Simulation summary

We ran r2SCAN + harmonic transition-state theory on Cl migration by the interstitial mechanism in RhAl (space group Pm-3m) (under 1 bar each of HCl and H2, as if the solution stayed dilute and no compound formed) (remark: not checked against measurements; the small cell strains the interstitial, raising its energy; the small cell strains the saddle, raising its energy) and found that its log10 P (permeability in atoms/m/s, T = 100 °C) is -98.9, its log10 P (permeability in atoms/m/s, T = 400 °C) is -47.1 and its log10 P (permeability in atoms/m/s, T = 800 °C) is -23.0. When H_i diffusion in Ni3Al (trinickel aluminide) (space group Pm-3m, no. 221) (over-barrier hopping only, P_H2 = 1 bar, extrapolated from the dilute limit, compound precipitation ignored) is calculated with r2SCAN + harmonic transition-state theory (remark: not checked against measurements; run without spin, though r2SCAN would give the crystal moments; beyond the dilute limit, so only a formal value), the log10 P (permeability in atoms/m/s, T = 100 °C) is 10.0, the log10 P (permeability in atoms/m/s, T = 400 °C) is 14.4 and the log10 P (permeability in atoms/m/s, T = 800 °C) is 16.4. We ran RPBE + harmonic transition-state theory on rescaled r2SCAN geometries and vibrations on He_i diffusion in RuAl (ruthenium aluminide) (space group Pm-3m, no. 221) (in a 1 bar helium atmosphere, treated as a dilute solid solution with no compound phases) (remark: not checked against measurements; the barrier differs much at the rougher settings that chose the path) and found that its log10 P (permeability in atoms/m/s, T = 100 °C) is -52.9, its log10 P (permeability in atoms/m/s, T = 400 °C) is -21.9 and its log10 P (permeability in atoms/m/s, T = 800 °C) is -7.6. When Cl_i diffusion in NiAl (nickel monoaluminide) (space group Pm-3m, no. 221) (HCl/H2 atmosphere at 1 bar per gas, treated as a dilute solid solution with no compound precipitation) is calculated with r2SCAN+rVV10 + harmonic transition-state theory on rescaled r2SCAN geometries and vibrations (remark: not checked against measurements; the small cell strains the interstitial, raising its energy; the small cell strains the saddle, raising its energy), the log10 P (permeability in atoms/m/s, T = 100 °C) is -75.7, the log10 P (permeability in atoms/m/s, T = 400 °C) is -34.2 and the log10 P (permeability in atoms/m/s, T = 800 °C) is -14.9. When B_i diffusion in Co (cobalt) (space group Fm-3m, no. 225) (FM, p(B2H6) = p(H2) = 1 bar, dilute limit assumed, compound formation neglected) is calculated with PBEsol + harmonic transition-state theory on rescaled RPBE geometries and vibrations (remark: the same calculation in RPBE missed its lab check on diffusivities; beyond the dilute limit, so only a formal value), the log10 P (permeability in atoms/m/s, T = 100 °C) is 6.4, the log10 P (permeability in atoms/m/s, T = 400 °C) is 16.2 and the log10 P (permeability in atoms/m/s, T = 800 °C) is 20.8. We ran r2SCAN+rVV10 + harmonic transition-state theory on rescaled r2SCAN geometries and vibrations on O_i diffusion in TiSi2 (titanium disilicide) (space group Cmcm, no. 63) (along [001], where transport is fastest, 1 bar O2 atmosphere, treated as an ideal dilute solution without compound formation) (remark: not checked against measurements; reaching this path from the most stable site may cost more; beyond the dilute limit, so only a formal value) and found that its log10 P (permeability in atoms/m/s, T = 100 °C) is 18.0, its log10 P (permeability in atoms/m/s, T = 400 °C) is 17.8 and its log10 P (permeability in atoms/m/s, T = 800 °C) is 17.8. We ran RPBE + harmonic transition-state theory on rescaled r2SCAN geometries and vibrations on F_i diffusion in Ru2Al3 (space group I4/mmm, no. 139) (in the (001) plane, along the fastest direction, HF and H2 at 1 bar each, hypothetical dilute solid solution with no compound phases) (remark: not checked against measurements; the barrier differs much at the rougher settings that chose the path) and found that its log10 P (permeability in atoms/m/s, T = 100 °C) is -26.9, its log10 P (permeability in atoms/m/s, T = 400 °C) is -7.1 and its log10 P (permeability in atoms/m/s, T = 800 °C) is 2.2. When Cl_i diffusion in TaN (tantalum nitride) (space group P-62m, no. 189) (at rest Cl takes a site of N and pushes that atom out, in the fastest direction, nearly isotropic, under 1 bar each of HCl and H2, as if the solution stayed dilute and no compound formed) is calculated with PBEsol + harmonic transition-state theory on rescaled r2SCAN geometries and vibrations (remark: not checked against measurements; the small cell strains the interstitial, raising its energy; the small cell strains the saddle, raising its energy; one saddle of the network is mostly a move of host atoms, with an assumed prefactor; a lower path may have been missed), the log10 P (permeability in atoms/m/s, T = 100 °C) is -133.9, the log10 P (permeability in atoms/m/s, T = 400 °C) is -66.5 and the log10 P (permeability in atoms/m/s, T = 800 °C) is -35.2. When O_i diffusion in TiAl (titanium aluminide) (space group P4/mmm, no. 123) (along the fastest axis, almost isotropic, O2 pressure of 1 bar, dilute-solution approximation, compound formation neglected) is calculated with r2SCAN + harmonic transition-state theory (remark: not checked against measurements; run without spin, though r2SCAN would give the crystal moments; a lower path may have been missed; reaching this path from the most stable site may cost more; beyond the dilute limit, so only a formal value), the log10 P (permeability in atoms/m/s, T = 100 °C) is 49.4, the log10 P (permeability in atoms/m/s, T = 400 °C) is 35.5 and the log10 P (permeability in atoms/m/s, T = 800 °C) is 29.1. When O migration by the interstitial mechanism in Ni3Si (space group Pm-3m) (under 1 bar of O2, as if the solution stayed dilute and no compound formed) is calculated with RPBE + harmonic transition-state theory on rescaled r2SCAN geometries and vibrations (remark: not checked against measurements), the log10 P (permeability in atoms/m/s, T = 100 °C) is -9.2, the log10 P (permeability in atoms/m/s, T = 400 °C) is 2.9 and the log10 P (permeability in atoms/m/s, T = 800 °C) is 8.6. We ran r2SCAN + harmonic transition-state theory on N migration by the interstitial mechanism in NiSi (space group Pnma) (in the fastest direction, along [100], under 1 bar of N2, as if the solution stayed dilute and no compound formed) (remark: not checked against measurements; one hop wasn't confirmed by a DFT saddle, so a barrier may be higher; reaching this path from the most stable site may cost more) and found that its log10 P (permeability in atoms/m/s, T = 100 °C) is -19.7, its log10 P (permeability in atoms/m/s, T = 400 °C) is -3.2 and its log10 P (permeability in atoms/m/s, T = 800 °C) is 4.5. When B_i diffusion in TaC (tantalum carbide) (space group Fm-3m, no. 225) (B2H6/H2 atmosphere at 1 bar per gas, treated as a dilute solid solution with no compound precipitation) is calculated with RPBE + harmonic transition-state theory on rescaled r2SCAN geometries and vibrations (remark: not checked against measurements), the log10 P (permeability in atoms/m/s, T = 100 °C) is -40.3, the log10 P (permeability in atoms/m/s, T = 400 °C) is -10.0 and the log10 P (permeability in atoms/m/s, T = 800 °C) is 4.1. When Cl_i diffusion in Al3Sc (scandium trialuminide) (space group Pm-3m, no. 221) (at 1 bar Cl2, assuming a dilute solution and no compound formation) is calculated with PBEsol + harmonic transition-state theory on rescaled r2SCAN geometries and vibrations (remark: not checked against measurements), the log10 P (permeability in atoms/m/s, T = 100 °C) is -29.5, the log10 P (permeability in atoms/m/s, T = 400 °C) is -8.3 and the log10 P (permeability in atoms/m/s, T = 800 °C) is 1.6. When F_i diffusion in Ir (iridium) (space group Fm-3m, no. 225) (HF/H2 atmosphere at 1 bar per gas, treated as a dilute solid solution with no compound precipitation) is calculated with PBEsol + harmonic transition-state theory on rescaled r2SCAN geometries and vibrations (remark: not checked against measurements), the log10 P (permeability in atoms/m/s, T = 100 °C) is -98.5, the log10 P (permeability in atoms/m/s, T = 400 °C) is -46.5 and the log10 P (permeability in atoms/m/s, T = 800 °C) is -22.4. When Cl migration by the interstitial mechanism in ScAl (space group Pm-3m) (under 1 bar each of HCl and H2, as if the solution stayed dilute and no compound formed) is calculated with RPBE + harmonic transition-state theory on rescaled r2SCAN geometries and vibrations (remark: not checked against measurements), the log10 P (permeability in atoms/m/s, T = 100 °C) is -27.7, the log10 P (permeability in atoms/m/s, T = 400 °C) is -7.5 and the log10 P (permeability in atoms/m/s, T = 800 °C) is 1.9. When O_i diffusion in HfN (hafnium nitride) (space group Fm-3m, no. 225) (H2O/H2 atmosphere at 1 bar per gas, treated as a dilute solid solution with no compound precipitation) is calculated with PBEsol + harmonic transition-state theory on rescaled r2SCAN geometries and vibrations (remark: not checked against measurements), the log10 P (permeability in atoms/m/s, T = 100 °C) is -41.7, the log10 P (permeability in atoms/m/s, T = 400 °C) is -13.9 and the log10 P (permeability in atoms/m/s, T = 800 °C) is -0.9. When H migration by the interstitial mechanism in TiB2 (space group P6/mmm) (no tunneling, in the fastest direction, within the (001) plane, under 1 bar of H2, as if the solution stayed dilute and no compound formed) is calculated with r2SCAN+rVV10 + harmonic transition-state theory on rescaled r2SCAN geometries and vibrations (remark: not checked against measurements), the log10 P (permeability in atoms/m/s, T = 100 °C) is -9.7, the log10 P (permeability in atoms/m/s, T = 400 °C) is 2.9 and the log10 P (permeability in atoms/m/s, T = 800 °C) is 8.8. We ran PBEsol + harmonic transition-state theory on rescaled r2SCAN geometries and vibrations on F migration by the interstitial mechanism in Ti (space group P63/mmc) (in the fastest direction, nearly isotropic, under 1 bar of F2, as if the solution stayed dilute and no compound formed) (remark: not checked against measurements; beyond the dilute limit, so only a formal value) and found that its log10 P (permeability in atoms/m/s, T = 100 °C) is 47.2, its log10 P (permeability in atoms/m/s, T = 400 °C) is 34.6 and its log10 P (permeability in atoms/m/s, T = 800 °C) is 28.8. When F migration by the interstitial mechanism in Rh (space group Fm-3m) (under 1 bar each of HF and H2, as if the solution stayed dilute and no compound formed) is calculated with PBEsol + harmonic transition-state theory on rescaled r2SCAN geometries and vibrations (remark: not checked against measurements), the log10 P (permeability in atoms/m/s, T = 100 °C) is -74.4, the log10 P (permeability in atoms/m/s, T = 400 °C) is -33.5 and the log10 P (permeability in atoms/m/s, T = 800 °C) is -14.4. When H_i diffusion in ZrSi2 (zirconium disilicide) (space group Cmcm, no. 63) (over-barrier hopping only, along [100], where transport is fastest, 1 bar H2 atmosphere, treated as an ideal dilute solution without compound formation) is calculated with RPBE + harmonic transition-state theory on rescaled r2SCAN geometries and vibrations (remark: not checked against measurements), the log10 P (permeability in atoms/m/s, T = 100 °C) is 0.7, the log10 P (permeability in atoms/m/s, T = 400 °C) is 9.0 and the log10 P (permeability in atoms/m/s, T = 800 °C) is 12.9. We ran r2SCAN+rVV10 + harmonic transition-state theory on rescaled r2SCAN geometries and vibrations on C_i diffusion in IrSi (iridium monosilicide) (space group Pnma, no. 62) (parallel to [001], where diffusion is fastest, CH4 and H2 partial pressures of 1 bar each, dilute-solution approximation, ignoring compound formation) (remark: not checked against measurements) and found that its log10 P (permeability in atoms/m/s, T = 100 °C) is -39.3, its log10 P (permeability in atoms/m/s, T = 400 °C) is -9.4 and its log10 P (permeability in atoms/m/s, T = 800 °C) is 4.8. We ran RPBE + harmonic transition-state theory on F_i diffusion in Ni (nickel) (space group Fm-3m, no. 225) (ferromagnetic state, F2 pressure of 1 bar, extrapolated from the dilute limit, ignoring compound formation) (remark: not checked against measurements) and found that its log10 P (permeability in atoms/m/s, T = 100 °C) is -10.7, its log10 P (permeability in atoms/m/s, T = 400 °C) is 2.2 and its log10 P (permeability in atoms/m/s, T = 800 °C) is 8.3. We ran RPBE + harmonic transition-state theory on N migration by the interstitial mechanism in Fe (space group Im-3m) (ferromagnetic, under 1 bar of N2, as if the solution stayed dilute and no compound formed) (remark: this method missed its lab check on diffusivities) and found that its log10 P (permeability in atoms/m/s, T = 100 °C) is 3.2, its log10 P (permeability in atoms/m/s, T = 400 °C) is 9.8 and its log10 P (permeability in atoms/m/s, T = 800 °C) is 13.0. We ran PBEsol + harmonic transition-state theory on rescaled r2SCAN geometries and vibrations on F migration by the interstitial mechanism in Pd2Si (space group P-62m) (in the fastest direction, along [001], under 1 bar of F2, as if the solution stayed dilute and no compound formed) (remark: not checked against measurements; beyond the dilute limit, so only a formal value) and found that its log10 P (permeability in atoms/m/s, T = 100 °C) is 9.6, its log10 P (permeability in atoms/m/s, T = 400 °C) is 13.5 and its log10 P (permeability in atoms/m/s, T = 800 °C) is 15.3.